hydroxylated wurtzite ZnO(0001), with 5.6 bridging OH per nm², surface Zn atom (bonded to 3 O, and to N of the adsorbate; 1.1 Å below the adsorbate-free surface's top heavy atom) beside the adsorbed product of the step O-H* + Zr(NMe2)4 → O-Zr(NMe2)3* + HNMe2, coverage 0.92 per nm² / PBEsol ΔSCF on r²SCAN+rVV10 geometries (remark: its lab check passed, but had no case like this; the slab has an unscreened polarization field; the slab's own field lowers the top's lines by roughly 0.2 eV against the substrate's; its calibration, in a metal, may not carry over; the product may have lower forms) / core-level Zn 2p3/2 binding energy (from the vacuum level of the adsorbate-free surface, calibrated to one measured line) 1024.19 eV
the reaction Co(tmeda)Cl* → Co(tmeda)* + Cl* on Si-terminated CoSi2(111), tmeda: tetramethylethylenediamine / RPBE//rev-vdW-DF2 (remark: this method puts whole depositions too far uphill) / reaction energy (each species adsorbed separately) -0.45 eV
CH2C(O)O* → CHC(O)O* + H* on Rh(111) / rev-vdW-DF2 / C-H distance in the transition state (breaking bond) 1.60 Å / magnitude of the transition state's imaginary frequency (rigid slab) 763 cm-1 / net Bader charge on the adsorbate in the transition state -0.63 e / zero-point correction to the forward barrier -0.15 eV
orthorhombic Au2Lu5Te2 (space group Cmce), r2SCAN-optimized geometry with lattice parameters b < c < a / r²SCAN + Boltzmann transport with a constant mean free path (remark: this method missed its lab check; without dispersion, so weakly bound layers or chains may lie too far apart; so anisotropic that a polycrystal's value can lie far from the mean) / apparent carrier density from the size of the mean Hall coefficient at 295 K 2.28 ×10²² cm⁻³ / Hall mobility at 295 K per nm of mean free path 0.763 cm²/(V s)
cubic tantalum (space group Im-3m), free-standing 1.73 nm diameter [111] nanowire, periodic cell of 37 atoms, current parallel to the wire, at 300 K / r2SCAN meta-GGA (remark: not checked against measurements; magnetic here, unlike the bulk, perhaps spuriously; functionals differ widely on its moments; its moments gain little, and may vanish with more k-points; the k-mesh may miscount a channel) / ballistic conductance 20.6 G₀ / ballistic conductance per cross-sectional area 0.682 ×10¹⁵ S/m² / ratio to the bulk's ballistic conductance per area 0.400 / ratio to the bulk's conductivity (at the same constant relaxation time) 0.198 / share of the ballistic conductance in the better-conducting spin channel 50 %
interstitial O in amorphous In-Ga oxide (In:Ga = 1:5) / HSE06 (relaxed in HSE06) (remark: a learned potential made the glass; not checked against measurements, and a related check on crystals missed) / standard deviation over sites of the effective correlation energy U 0.29 eV
clean (111) surface of platinum, tetrakis(dimethylamido)hafnium adsorbed on a full inhibitor layer of butanethiol (bound by BuSH → C4H9S* + ½ H2; 5.4 per nm²), less one molecule per cell,, surface cell area 1.67 nm², p = 10 Pa / transition-state theory on optB88-vdW//r²SCAN+rVV10 (remark: not checked against measurements; with estimated vibrations) / log10 of the equilibrium fractional coverage by the intact molecule, ignoring reactions (250 °C) -4.8
a parallel bilayer of BN sliding from Ab Bc to Ab Ca stacking, sites lettered from the bottom, anions in capitals / optB86b-vdW (remark: not checked against measurements; sensitive to the choice of valence shells) / energy of a shear domain wall (Frenkel-Kontorova model) 0.721 eV/nm / energy of a tensile domain wall (Frenkel-Kontorova model) 1.155 eV/nm / width of a tensile domain wall (Frenkel-Kontorova model) 10.83 nm
amorphous SiO2 surface bearing 4.1 OH groups per nm², reaction O-[C5H15N2Si]* + MoCl5 → O-MoCl4* + [C5H15N2Si]Cl at a full inhibitor layer of tris(dimethylamino)(methyl)silane (bound by SiMe(NMe2)3 + H* → SiC5H15N2* + C2H7N; 1.4 per nm²), less one molecule per cell,, surface cell area 1.45 nm², p = 10 Pa / transition-state theory on HSE06-D3(BJ)//r²SCAN+rVV10 (remark: not checked against measurements; one patch of a glass that a learned potential made; the slab has a lower form; with estimated vibrations) / log10 of the net rate per site in s⁻¹, ignoring competing reactions (250 °C) -19.9 / log10 of the net rate per site in s⁻¹, ignoring competing reactions (400 °C) -15.7 / log10 of the net rate per site in s⁻¹, ignoring competing reactions (550 °C) -13.1
monoclinic hafnium oxide, Be dopant on a Hf site (Be_Hf), N↑ − N↓ equivalent to 0 μB at q = 0 and 1 μB at q = -1, higher-lying local minimum at q = 0 / DD-r²SCAN (remark: it has rearranged away from the named sites; the same atoms are lower as another defect; one charge is never the lowest (negative U)) / transition level above valence band (0/-1) 1.37 eV / transition level below conduction band (0/-1) 5.21 eV
freestanding (101)-oriented tetragonal Hf0.5Zr0.5O2 (P42/nmc) thin film with a thickness of 5 cation layers, clean film at a biaxial strain of +3%, Hf planes alternating with Zr planes, indexed to a 3.6 × 3.6 × 5.2 Å bulk cell / one-shot HSE06 on r²SCAN+rVV10 orbitals and geometries (remark: not checked against measurements; it may have no barrier to the lower form; only metastable; the k-mesh can miss a band edge) / electron affinity (from the bulk band edge, polarization's positive face) 2.11 eV / electron affinity (from the bulk band edge, polarization's negative face) 2.22 eV
H-covered Si0.75Ge0.25(001)-2×1, reaction H* + H* → H2(g) (recombinative desorption) at the two atoms of one dimer (Si-H and Si-H), 2.41 nm² cell / transition-state theory on RPBE//r²SCAN+rVV10 (remark: r2SCAN+rVV10 missed its lab check on barriers; one random arrangement of the alloy) / log10 of the rate constant of crossing the barrier in s⁻¹ (400 °C) -4.9 / log10 of the rate constant of crossing the barrier in s⁻¹ (600 °C) -0.7 / log10 of the rate constant of crossing the barrier in s⁻¹ (800 °C) 1.9 / log10 of the rate constant of crossing the barrier in s⁻¹ (1000 °C) 3.8
freestanding (11-20)-oriented film of wurtzite GaN (P63mc, 10 cation layers thick), 29 Å² surface cell, 1 NH3 added to each of the top and bottom faces / r²SCAN+rVV10 (remark: not checked against measurements; sensitive to the arrangement of H; the k-mesh can miss a band edge) / ionisation energy (mean of both faces) 5.44 eV / electron affinity (mean of both faces) 3.14 eV / calculated band gap (counting any surface states) 2.30 eV
hydroxylated α-Al2O3(0001), with 15.3 bridging OH per nm², band of the bend of OH bonded to two Al and Hf (the higher in wavenumber of 2 such; one mode per cell) at the reacting site after the step O-H* + HfI4 → O-HfI3* + HI, 1.4 nm² cell / rev-vdW-DF2 (remark: such values missed their lab check in r2SCAN+rVV10; the product may have lower forms) / harmonic wavenumber 1104 cm-1
Ag (space group Fm-3m), free-standing 1.85 nm thick (100) film, 9 atomic layers / r2SCAN meta-GGA (remark: not checked against measurements) / excess energy over the bulk crystal (0 K) 0.117 eV/atom / excess energy per nominal surface area (0 K) 1.00 J/m²
aniline adsorbed on 4H-SiC(0001), with one H on each top Si atom, molecularly adsorbed at 1.02 per nm² / ωB97M-V//r²SCAN+rVV10 (remark: not checked against measurements) / adsorption energy (negative if bound) -0.57 eV
tetragonal-phase (P4mm) PbTiO3(001) with RuO2-terminated SrRuO3(001) top and bottom contacts shorted together, monodomain ferroelectric of 17 cation planes with PbO terminations, biaxially strained by -1%, cubic-perovskite-type SrRuO3 epitaxially strained to it, atomically sharp interfaces / PBEsol on r²SCAN+rVV10 geometries (remark: the same calculation in r2SCAN+rVV10 missed its lab check; sensitive to spin; carriers spilled into the film in r2SCAN+rVV10, so barriers and fields reflect a pinned band edge, not the interface; includes any change in the interface's bonding) / change in the electron barrier on polarization switching (pointing away from the electrode minus toward it) 1.32 eV
I loss from HfI2* to give HfI* and I* on the Si-terminated (210) facet of HfSi (axis convention b < c < a) / rev-vdW-DF2 (remark: this method missed its lab check; the top lies below the separated reactants or products) / activation barrier from the adsorbed reactant 0.93 eV
N_O in low-density a-InGaZnO4 (5.24 g/cm³), site: O, original bonds: O–Ga 1.82 Å, O–Ga 1.89 Å, O–Zn 2.03 Å / HISS (remark: a learned potential made the glass; not checked against measurements, and a related check on crystals missed; one site in one model) / reaction energy of filling the O vacancy (negative if favourable) (from ½N2, charge 0 when empty and -1 when filled, Fermi level at the conduction band minimum) -0.98 eV / reaction energy of filling the O vacancy (negative if favourable) (from ½N2, charge +2 when empty and -1 when filled, Fermi level at the conduction band minimum) -0.86 eV
amorphous Si3N4 surface with 4.3 NH2 nm⁻² and 4.3 NH nm⁻², reaction N-H* + Hf(NMe2)4 → N-Hf(NMe2)3* + HNMe2 (Hf(NMe2)4 = tetrakis(dimethylamido)hafnium) at a full inhibitor layer of butylamine (bound by BuNH2 → C4H11N*; 1.7 per nm²), surface cell area 1.16 nm², p = 10 Pa / transition-state theory on rev-vdW-DF2//r²SCAN+rVV10 (remark: not checked against measurements; its edge-sharing tetrahedra may be unusually reactive; one patch of a glass that a learned potential made; the reference layer relaxed to a lower form; the slab has a lower form; with estimated vibrations) / log10 of the net rate per site in s⁻¹, ignoring competing reactions (150 °C) -1.5 / log10 of the net rate per site in s⁻¹, ignoring competing reactions (250 °C) -2.6 / log10 of the net rate per site in s⁻¹, ignoring competing reactions (350 °C) -3.3
Si2H6/RhSi(011) (MnP-type, Si-terminated, axes b < a < c) / rev-vdW-DF2 (remark: this method missed its lab check on binding energies; some starts fell apart, so it may be short-lived) / harmonic free energy of adsorption at 10 Pa (200 °C) 0.39 eV / harmonic free energy of adsorption at 10 Pa (300 °C) 0.65 eV / harmonic free energy of adsorption at 10 Pa (400 °C) 0.91 eV
N_Se in free-standing monolayer 2H-MoSe2 / rev-vdW-DF2 (remark: such values missed their lab check) / transition level above valence band (+1/0) -0.16 eV / transition level below conduction band (+1/0) 1.65 eV / transition level relative to the vacuum level (+1/0) -5.69 eV / transition level above valence band (0/-1) 0.71 eV / transition level below conduction band (0/-1) 0.78 eV / transition level relative to the vacuum level (0/-1) -4.82 eV
wurtzite aluminum nitride, pair made of H in an interstitial position and a N vacancy defect (H_i–Vac_N), minimum-energy configuration at every charge state / HSE06 hybrid DFT (remark: not checked against measurements) / lowest principal value of the elastic dipole (positive if it expands the crystal) (charge 0) 0.9 eV / middle principal value of the elastic dipole (positive if it expands the crystal) (charge 0) 2.3 eV / highest principal value of the elastic dipole (positive if it expands the crystal) (charge 0) 3.0 eV
the gas-phase dissociation IrCp(CO)(SMe2) → Ir(CO)(SMe2) + Cp / PBE0-D3(BJ)//ωB97X-D3(BJ) (remark: not checked against measurements) / bond dissociation energy at 0 K 3.57 eV
reaction HCl* + O* → OH* + Cl* on Co(0001) / optB88-vdW//rev-vdW-DF2 (remark: not checked against measurements) / reaction energy (each species adsorbed separately) -1.48 eV
O vacancy near the interface of HfO2 on SiO2 on Si(001), 0.1 Å into the amorphous SiO2 from interface 2, the first interface of SiO2 with HfO2, at a site bonded to 2 Hf + 1 Si, Fermi level at the VBM of Si, against O2 molecules / HSE06 hybrid DFT (remark: one site in one model; not checked against measurements) / formation energy (charge 0) 5.53 eV
otherwise hydrogen-terminated Si(001) 2x1 surface whose outermost substrate layer is Ge, reaction SiH2* → Si* + H2(g) (elimination from an adsorbed fragment; the group's H leaves with one of its own H atoms) bridging the two atoms of one dimer (Ge and Ge), 2.36 nm² slab cell / r²SCAN+rVV10 / zero-point correction to the activation barrier -0.08 eV / zero-point correction to the reaction energy (to the separated products) -0.15 eV
reaction CoCp2* → Co(cyclo[CCHCHCHCH])(Cp)* + H* on Al/Co-terminated CoAl(110) / r²SCAN+rVV10//rev-vdW-DF2 (remark: this method puts whole depositions too far uphill; the program warned about an electronic state; the energy of spin polarization is rev-vdW-DF2's; the slab's lower magnetic state isn't used) / reaction energy (each species adsorbed separately) -1.74 eV
clean (0001) surface of ruthenium, reaction [C2H3O2]* + Ru(cymene)(chd) → [C2H3O2]Ru(cymene)* + chd (Ru(cymene)(chd) = (1,3-cyclohexadiene)(p-cymene)ruthenium) at a full inhibitor layer of acetic acid (bound by AcOH → C2H3O2* + ½ H2; 7.6 per nm²), lateral cell area: 1.57 nm² / r²SCAN+rVV10 (remark: not checked against measurements; from a constrained structure, not a true saddle; the constraint may raise the top) / transition-state energy (relative to the separated reactants) 2.67 eV / activation barrier (from the adsorbed state) 3.25 eV
clean (001) surface of C54-type TiSi2, HfCl4 adsorbed on a full inhibitor layer of ethanol (bound by EtOH → C2H5O* + H*; 5.1 per nm²), less one molecule per cell,, lateral cell area: 1.57 nm² / transition-state theory on rev-vdW-DF2//r²SCAN+rVV10 (remark: not checked against measurements; the slab has a lower form; with estimated vibrations) / Arrhenius activation energy of molecular desorption (250 °C) 0.38 eV / log10 of the rate constant of molecular desorption in s⁻¹ (150 °C) 11.9 / log10 of the rate constant of molecular desorption in s⁻¹ (250 °C) 12.8
amorphous In-Ga-O with In:Ga = 3:1, O atom (bonded to 3 In and 1 Ga; 2.88 Å from the defect) at an O vacancy (charge 0; the missing O was bonded to 1 In and 2 Ga; nearest metals Ga at 1.6 Å, Ga at 1.9 Å, In at 2.0 Å, Ga at 3.2 Å and In at 3.2 Å) / LAK on r²SCAN geometries (remark: such values missed their lab check; a learned potential made the glass; the sign means little, as η is near 1) / quadrupole coupling C_Q of ¹⁷O 2.27 MHz
cubic magnesium oxide (space group Fm-3m), Ga dopant on a Mg site (Ga_Mg), Δμi = 0 for all elements, relative to the elemental phases / HSE06 hybrid DFT (remark: a lower state may be missing; not checked against measurements) / formation energy with Fermi level in mid gap 2.38 eV / most stable charge with Fermi level in mid gap 1 e / formation energy with Fermi level at valence band top (charge +1) -0.89 eV / formation energy with Fermi level at valence band top (charge -1) 10.48 eV